First-principles data

Task: estimate the DFT-r2SCAN result for Ag2 La4 O1 [I4/mmm].
Answer: elastic shear modulus 19 GPa and Young's modulus (Y) 52 GPa

Task: estimate the r²SCAN+rVV10 result for cubic antiperovskite Ca3SbN.
Answer: elastic shear modulus 56 GPa and Young's modulus (Y) 130 GPa

Task: estimate the r²SCAN+rVV10 result for Bi1 In1 Te1 [P-3m1].
Answer: elastic shear modulus 13 GPa and Young's modulus (Y) 33 GPa

Q: What does DFT-r2SCAN give for wurtzite ZnO [P63mc]?
A: The elastic shear modulus is 42 GPa and the Young's modulus (Y) is 115 GPa.
In experiments on it, the shear modulus is 44.3 GPa and the Young's modulus is 124 GPa (298 K).